Computed values

[HSE06 hybrid DFT] LaZr2Ga2 in I4/mmm, neutral interstitial La (La_i), 25-atom cell: density of electronic states g(E) within roughly 0.4 eV on either side of the Fermi level = 0.729 states/eV per atom
[DFT (PBEsol)] MnIr2Al3 in P4/mmm: density of electronic states g(E) within roughly 0.4 eV on either side of the Fermi level = 0.415 states/eV per atom, spin polarisation near the Fermi level = -61.49 %, highest spin moment of any atom = 1.646 Bohr magnetons
[HSE06 hybrid DFT] Sr2Pd3ZnSi4 in C222, substitutional Ni on the Pd site (Ni_Pd) (4-fold site), 1 in 9: density of electronic states g(E) within roughly 0.4 eV on either side of the Fermi level = 0.329 states/eV per atom
[DFT (PBEsol)] Sc6WSi7 in C2/c, far pair (remark: doubtful: the average over energy may be far from the value at the Fermi level itself, and can even change the other way): density of electronic states g(E) within roughly 0.4 eV on either side of the Fermi level = 0.495 states/eV per atom
[DFT-LDA] Ti2PtPd in Cmmm: density of electronic states g(E) within roughly 0.4 eV on either side of the Fermi level = 1.113 states/eV per atom
[r2SCAN meta-GGA] TaW in P4/nmm, substitutional Nb on the Ta site (Nb_Ta), 1 in 16: density of electronic states g(E) within roughly 0.4 eV on either side of the Fermi level = 0.707 states/eV per atom
[r2SCAN+SOC] Ir4Cu in I4/m, substitutional Ag on the Cu site (Ag_Cu), 1 in 8: density of electronic states g(E) within roughly 0.4 eV on either side of the Fermi level = 0.899 states/eV per atom
[r2SCAN meta-GGA] D019 MoCo3, substitutional W on the Mo site (W_Mo), 16.7% W: density of electronic states g(E) within roughly 0.4 eV on either side of the Fermi level = 0.692 states/eV per atom, spin polarisation near the Fermi level = 0.65 %, total spin magnetic moment of the cell = 11.55 Bohr magnetons, highest spin moment of any atom = 0.831 Bohr magnetons
[HSE06 hybrid DFT] VMo4Ge3 in C2/c: density of electronic states g(E) within roughly 0.4 eV on either side of the Fermi level = 0.432 states/eV per atom
[r2SCAN meta-GGA] Fe3Co4NiB4 in Cm, substitutional Mn on the Fe site (Mn_Fe) (next to 4 B, 5 Co, 3 Fe and 3 Ni), 1 in 9: density of electronic states g(E) within roughly 0.4 eV on either side of the Fermi level = 0.499 states/eV per atom, spin polarisation near the Fermi level = -49.91 %, total spin magnetic moment of the cell = 39.61 Bohr magnetons, highest spin moment of any atom = 3.016 Bohr magnetons
[r2SCAN+D3(BJ)] Y3ScAl4 in P4/mmm, substitutional Sn on the Al site (Sn_Al) (8-fold site), 1 in 16: density of electronic states g(E) within roughly 0.4 eV on either side of the Fermi level = 0.508 states/eV per atom
[r2SCAN meta-GGA] Au12Ag3Cu in P4/mmm, neutral vacant Au site (Va_Au) (site 3 of 5), 32-atom cell: density of electronic states g(E) within roughly 0.4 eV on either side of the Fermi level = 0.286 states/eV per atom
[DFT (PBEsol)] BaPdAgSb2 in Cmme: density of electronic states g(E) within roughly 0.4 eV on either side of the Fermi level = 0.363 states/eV per atom
[DFT (PBEsol)] Ni9Si2Sb in P4/mmm, substitutional Co on the Ni site (Co_Ni) (site 2 of 4), 11.1% Co: density of electronic states g(E) within roughly 0.4 eV on either side of the Fermi level = 0.735 states/eV per atom
[r2SCAN-L] Zr2Mo6S15Cl in P1: density of electronic states g(E) within roughly 0.4 eV on either side of the Fermi level = 0.260 states/eV per atom
[BEEF-vdW] Rh5Co8Ni3 in P3m1, substitutional Pt on the Co site (Pt_Co) (site 1 of 8), 4.17% Pt: density of electronic states g(E) within roughly 0.4 eV on either side of the Fermi level = 1.157 states/eV per atom, spin polarisation near the Fermi level = -34.56 %, total spin magnetic moment of the cell = 50.47 Bohr magnetons, highest spin moment of any atom = 1.820 Bohr magnetons